{"compound": "rhombohedral Y2Ag3Cd3 intermetallic", "space_group": "R3m", "method": "r2SCAN+rVV10", "shear modulus G [GPa]": 23, "Young's modulus (Y) [GPa]": 62}
{"compound": "rhombohedral perovskite LaCuO3", "method": "r2SCAN+U", "shear modulus G [GPa]": 71, "Young's modulus (Y) [GPa]": 187}
{"compound": "rhombohedral Cu17Sn2 intermetallic", "space_group": "R-3m", "method": "r2SCAN+rVV10", "shear modulus G [GPa]": 31, "Young's modulus (Y) [GPa]": 87}
{"compound": "perovskite YTiO3", "method": "r2SCAN+U", "shear modulus G [GPa]": 76, "Young's modulus (Y) [GPa]": 202}
{"compound": "rhombohedral lithium tantalum oxide (Li2Ta4O11)", "space_group": "R-3c", "method": "r2SCAN", "shear modulus G [GPa]": 53, "Young's modulus (Y) [GPa]": 143}
{"compound": "orthorhombic gallium vanadium oxide (Ga2V3O8)", "space_group": "Cmce", "method": "r2SCAN+rVV10", "shear modulus G [GPa]": 72, "Young's modulus (Y) [GPa]": 189}
{"compound": "1T-titanium(IV) sulfide", "method": "r2SCAN+D4", "shear modulus G [GPa]": 29, "Young's modulus (Y) [GPa]": 70}
{"compound": "hexagonal GdHg3 intermetallic", "space_group": "P63/mmc", "method": "r2SCAN", "shear modulus G [GPa]": 17, "Young's modulus (Y) [GPa]": 47}
{"compound": "cubic barium palladium oxide (BaPdO3)", "space_group": "Pm-3m", "method": "r2SCAN", "shear modulus G [GPa]": 68, "Young's modulus (Y) [GPa]": 175}
{"compound": "orthorhombic calcium selenogallate (CaGa2Se4)", "space_group": "Cccm", "method": "r2SCAN", "shear modulus G [GPa]": 21, "Young's modulus (Y) [GPa]": 54}
{"compound": "Hf4AgZn", "space_group": "P4/mmm", "method": "r2SCAN", "shear modulus G [GPa]": 64, "Young's modulus (Y) [GPa]": 164}
{"compound": "Sr2AuGe2", "space_group": "C2/m", "method": "LDA", "shear modulus G [GPa]": 29, "Young's modulus (Y) [GPa]": 69}
{"compound": "Ba3SrCr4(PO4)8", "space_group": "C2/m", "method": "r2SCAN+U", "shear modulus G [GPa]": 47, "Young's modulus (Y) [GPa]": 116}
{"compound": "orthorhombic Ba2GeSe", "space_group": "Cmcm", "method": "r2SCAN+rVV10", "shear modulus G [GPa]": 20, "Young's modulus (Y) [GPa]": 50}
{"compound": "WC-type molybdenum monocarbide", "method": "r2SCAN", "shear modulus G [GPa]": 254, "Young's modulus (Y) [GPa]": 618}
{"compound": "tetragonal Ni3RhAl4 intermetallic", "space_group": "P4/mmm", "method": "r2SCAN", "shear modulus G [GPa]": 98, "Young's modulus (Y) [GPa]": 250}
{"compound": "cubic HfNb2Mo intermetallic", "space_group": "F-43m", "method": "r2SCAN", "shear modulus G [GPa]": 35, "Young's modulus (Y) [GPa]": 97}
{"compound": "hexagonal Ru2Pt intermetallic", "space_group": "P63/mmc", "method": "r2SCAN+rVV10", "shear modulus G [GPa]": 126, "Young's modulus (Y) [GPa]": 333}
{"compound": "monoclinic TlZnAsO4", "space_group": "P21", "method": "r2SCAN", "shear modulus G [GPa]": 17, "Young's modulus (Y) [GPa]": 46}
{"compound": "cubic thallium lead selenide (TlPb15Se16)", "space_group": "Im-3m", "method": "r2SCAN+rVV10", "shear modulus G [GPa]": 26, "Young's modulus (Y) [GPa]": 68}
{"compound": "NaInW2O8", "space_group": "P2/c", "method": "r2SCAN", "shear modulus G [GPa]": 46, "Young's modulus (Y) [GPa]": 118}
{"compound": "orthorhombic magnesium nickel silicide (Mg3Ni2Si2)", "space_group": "Immm", "method": "r2SCAN", "shear modulus G [GPa]": 41, "Young's modulus (Y) [GPa]": 105}
{"compound": "monoclinic CaMgGe2O6", "space_group": "C2/c", "method": "r2SCAN", "shear modulus G [GPa]": 59, "Young's modulus (Y) [GPa]": 148}
{"compound": "Pd4Au3", "space_group": "Immm", "method": "r2SCAN", "shear modulus G [GPa]": 35, "Young's modulus (Y) [GPa]": 99}